Calculated properties

When ScSi2NbO8 in I-4m2, no. 119 is calculated with MACE-MPA-0+D3(BJ) (machine-learned potential), the elastic stiffness constant C44 is 83.44 GPa, the Poisson's ratio νH in the Hill approximation is 0.311, the longitudinal sound velocity vl (polycrystalline) is 8.902 km/s, the polycrystalline transverse sound velocity is 4.662 km/s and the θD from the mean sound velocity is 705.4 K.
We ran r2SCAN meta-GGA on Al5GaN3P3 in P3m1, no. 156 and found that its elastic stiffness constant C44 is 60.02 GPa, its Poisson's ratio νH in the Hill approximation is 0.266, its empirically predicted hardness HV is 10.26 GPa, its longitudinal sound velocity vl (polycrystalline) is 8.234 km/s, its polycrystalline transverse sound velocity is 4.651 km/s and its θD from the mean sound velocity is 625.0 K.